{"formula": "V_O–H complex near the Si(001)/HfO₂ interface", "case": "a-HfO₂ region, 6.5 Å from interface 1 (top face of Si(001) facing HfO₂)", "xc": "r²SCAN", "remark": "one site in one model; not checked against measurements", "binding energy (positive if bound) relative to interstitial H 6.9 Å into the amorphous HfO2 (Fermi level at the CBM of Si) [eV]": 1.75}